DFT results

1. Pb2SeTe (space group R-3m), (11-20) surface, 9.0 Å film: DFT (PBE) ionization potential (IP) 4.8 eV
2. LiOH (space group P4/nmm), sheet, 1 layer: HSE06+D4 ionization potential (IP) 6.3 eV
3. LaRbO2(11-20) (space group R-3m, No. 166), d_slab = 5.6 Å: DFT (PBE) ionization potential (IP) 2.8 eV
4. half-Heusler PtTiGe(110), d_slab = 10.5 Å: PW91 ionization potential (IP) 4.3 eV